Formula; Symmetry; Method; Remark; Highest zone-center phonon frequency [cm⁻¹]
Hf4AuZnC2; P-6m2; MACE-MPA-0 (machine-learned potential); without LO-TO splitting; 413